Computed values

## P-43m Cu3TaTe4(110) on F-43m TiNiSn(110)
r²SCAN+rVV10 results
W_sep: 1.56 J/m^2
shortest distance across the interface: 2.45 Å
interfacial dipole shift: 0.644 eV

## Ti9C4 (P31m), compare: mixture
LDA against the same mixture relaxed again results
LDA energy relative to the mixture of competing phases: 68 meV per atom

## γ-Ca2GeO4(100) on a tetragonal Bi2O2Se(112) substrate
r²SCAN+rVV10 with HSE06 band edges results
valence band offset ΔE_v (positive if lower in Bi2O2Se): -2.02 eV
conduction band offset ΔE_c (positive if lower in Bi2O2Se): 2.49 eV

## hexagonal Cr2AlC(10-10)/B3 AlSb(110) interface
r²SCAN+rVV10 results
remark: this method failed a lab check: work of separation
W_sep: 1.25 J/m^2